Simulation summary

* Ge4Si3C3 [Cm, #8], neutral Vac(Ge) (next to 1 Ge and 3 Si), pure-element reservoirs, 30-atom supercell: HSE (remark: doubtful: it includes the strain energy of another functional's geometry) formation energy -0.7 eV
* (11-20) BaLa2Co surface [R-3m, #166], t_film = 8.1 Å: vdW-DF2 work function 3.0 eV
* (001) YScN2 surface [I41/amd, #141], t_film = 13.9 Å: HSE electron affinity 2.7 eV
* (11-20) InAl2NAs2 surface [P3m1, #156], t_film = 5.8 Å: GGA-PBEsol computed band gap 0.6 eV
* Fe13In2Ga [Amm2, #38]: PBEsol+DMFT largest lasting moment of a d shell in the paramagnet 2.336 μB, largest instantaneous moment of a d shell 2.632 μB
* Hg2ZnSTe2 [Cm, #8], neutral Vac(Hg) (site 1 of 4), pure-element reservoirs, 36-atom supercell: PET-MAD-S 1.6 (machine-learned potential) formation energy 0.9 eV
* (10-11) RhPd4 surface [R-3m, #166], t_film = 7.1 Å: GAM (remark: doubtful: it includes the strain energy of another functional's geometry) surface energy 1.4 J/m2
* Zr2Ta2WC5 [C2/m, #12]: r2SCAN+SOC computed band gap 0.0 eV